Calculated properties

[r2SCAN meta-GGA] low-cristobalite GaPO4: net magnetization = 0.00 Bohr magnetons per atom
[r2SCAN meta-GGA] ordered CsLiPSe3 (space group No. 12): net magnetization = 0.00 Bohr magnetons per atom